DFT results

Within HSE06-D3//r2SCAN+rVV10, HCOOH adsorbed on bare Si0.5Ge0.5(100), with buckled dimers (p(2×2)) (coverage 0.82 per nm², intact) (remark: the same calculation in r2SCAN+rVV10 missed its lab check; one random arrangement of the alloy) is found to have an E_slab+ads − E_slab − E_ads,free of -1.17 eV. Within RPBE//rev-vdW-DF2, BH3(ad) on a Mo(321) slab preloaded with 1.8 acac ligands per nm² (1.67 nm² cell, acac: acetylacetonate) (remark: the same calculation in rev-vdW-DF2 missed its lab check on clean surfaces; the layer has a lower arrangement that the search missed) is found to have a chemisorption or physisorption energy (negative if bound) of -2.40 eV. H2 on Ir(211) at an initial Cp coverage of 2.2 nm⁻² (slab cell with a surface area of 1.82 nm²) was studied in r2SCAN+rVV10//rev-vdW-DF2 (remark: the same calculation in rev-vdW-DF2 missed its lab check on clean surfaces; it may split as it lands), where its chemisorption or physisorption energy (negative if bound) equals -0.13 eV. C2H2* on Co/Si-terminated CoSi2(110) was studied in optB88-vdW//rev-vdW-DF2 (remark: the same calculation in rev-vdW-DF2 missed its lab check), where its chemisorption or physisorption energy (negative if bound) equals -2.56 eV and its formation energy referenced to gas-phase CH4 and H2 equals 1.87 eV. Within HSE06-D3//r2SCAN+rVV10, NF3/Ge(100)-(2×1) with OH and H on opposite ends of each dimer and every OH on the same side of the row (undissociated, 0.78 molecules/nm²) (remark: not checked against measurements; at best metastable, as a reacted form is lower in r2SCAN+rVV10) is found to have an E_slab+ads − E_slab − E_ads,free of -0.14 eV. Within RPBE//rev-vdW-DF2, CH3CH2OH(ad) on a Ru(0001) slab preloaded with 2.5 acac ligands per nm² (1.59 nm² cell, acac: acetylacetonate) (remark: the same calculation in rev-vdW-DF2 missed its lab check on clean surfaces) is found to have a chemisorption or physisorption energy (negative if bound) of 0.34 eV. Within r2SCAN+rVV10, OH on copper (100) covered by half a monolayer of Cl in fourfold hollow sites (c(2×2) overlayer) (undissociated, 0.99 molecules/nm²) (remark: not checked against measurements) is found to have an E_slab+ads − E_slab − E_ads,free of -2.37 eV. Within rev-vdW-DF2//r2SCAN+rVV10, TaCl5 adsorbed on amorphous HfO2 with 6.7 F per nm² (coverage 0.84 per nm², intact) (remark: not checked against measurements; one small patch, and a learned potential made the glass; the surface is metastable, as it has a lower form) is found to have an E_slab+ads − E_slab − E_ads,free of -1.57 eV. Within RPBE-D3//r2SCAN+rVV10, CO adsorbed on fluorinated monoclinic ZrO2(001), with 7.5 bridging F per nm² (coverage 0.93 per nm², intact) (remark: not checked against measurements) is found to have an E_slab+ads − E_slab − E_ads,free of -0.37 eV. C2H2 adsorbed on N-precovered (11.8 nm⁻²) Si-terminated Mo3Si(110) (slab cell with a surface area of 1.35 nm²) was studied in RPBE//rev-vdW-DF2 (remark: the same calculation in rev-vdW-DF2 missed its lab check on clean surfaces; the surface itself rearranges; the layer rearranges into a higher form than its reference, and a lower one may exist; the layer has a lower arrangement that the search missed; may include a further rebuilding of the surface), where its chemisorption or physisorption energy (negative if bound) equals -1.39 eV and its adsorption energy difference from the bare surface (positive if weaker) equals 0.25 eV. RhCl3 adsorbed on the Cl-precovered (5.9 nm⁻²), Al/Rh-terminated RhAl(110) surface (slab cell with a surface area of 1.01 nm²) was studied in optB88-vdW//rev-vdW-DF2 (remark: the same calculation in rev-vdW-DF2 missed its lab check on clean surfaces; an adsorbed state may be short-lived), where its chemisorption or physisorption energy (negative if bound) equals -3.17 eV. AlH3(N(CH3)3) on Rh(111) with 11.9 Al nm⁻² preadsorbed (slab cell with a surface area of 1.01 nm²) was studied in rev-vdW-DF2 (remark: this method missed its lab check on clean surfaces; the search may have missed a lower arrangement of the layer), where its chemisorption or physisorption energy (negative if bound) equals -1.72 eV. Within r2SCAN+rVV10, SiHCl3 adsorbed on Si(111), with one Cl on each top Si atom (coverage 0.87 per nm², intact) (remark: not checked against measurements) is found to have an E_slab+ads − E_slab − E_ads,free of -0.29 eV. SiH3N(CH3)2(ads) on NiSi2(111) (Si-term., 5.2 CH2CHCH2/nm² preadsorbed) (slab cell with a surface area of 1.15 nm²) was studied in rev-vdW-DF2 (remark: this method missed its lab check on clean surfaces; the surface itself rearranges; the layer has a lower arrangement that the search missed; the search may have missed a lower arrangement of the layer), where its chemisorption or physisorption energy (negative if bound) equals -0.51 eV. adsorbed Al(C2H5)3 on CoAl(110) (mixed Al/Co termination, CO precoverage 4.4 nm⁻²) (slab cell with a surface area of 0.91 nm²) was studied in r2SCAN+rVV10//rev-vdW-DF2 (remark: the same calculation in rev-vdW-DF2 missed its lab check on clean surfaces; a bond is so stretched that an adsorbate may be little more than its pieces; a pose with a barely broken bond is lower; an adsorbed state may be short-lived; it may split as it lands; the slab's lower magnetic state isn't used), where its chemisorption or physisorption energy (negative if bound) equals -1.77 eV and its adsorption energy difference from the bare surface (positive if weaker) equals 0.12 eV. Within vdW-DF2, DMAS/bare TiC(100) (undissociated, 0.82 molecules/nm²) (remark: the same calculation in r2SCAN+rVV10 missed its lab check; at best metastable, as a reacted form is lower in r2SCAN+rVV10) is found to have an E_slab+ads − E_slab − E_ads,free of -0.75 eV.